{"formula": "MgInGaS4", "sg": "I-4", "xc": "r2SCAN+rVV10", "total magnetic moment per atom [μB/atom]": 0.0}
{"formula": "AgAsCu2Te4", "sg": "No. 121", "xc": "r2SCANh", "total magnetic moment per atom [μB/atom]": 0.0}
{"formula": "SiY2Zn5", "sg": "No. 63", "case": "(010)-oriented surface", "xc": "r2SCAN+rVV10", "surface formation energy [J/m2]": 1.5}
{"formula": "LaFe2Si2", "sg": "I4/mmm", "case": "(103) surface", "xc": "r2SCAN", "surface formation energy [J/m2]": 1.3}